DFT results

TaMnCo$_2$ (Fm-3m, cubic) was studied in HISS, where its net spin moment equals 1.50 Bohr magnetons per atom.

Within HSE, the YMnNiGe$_2$(100) surface (I-4m2, tetragonal) (thickness t = 8.0 Å) is found to have a net spin moment of 0.85 Bohr magnetons per atom.

Within r²SCAN, the Zr$_2$VSi$_2$(100) surface (P4/mbm, tetragonal) (thickness t = 6.6 Å) is found to have a net spin moment of 0.62 Bohr magnetons per atom.

Within HISS, the (111) surface of Tl2ReCl6 (Fm-3m) (5.6 Å film) (remark: not the ground state) is found to have a net spin moment of 0.33 Bohr magnetons per atom.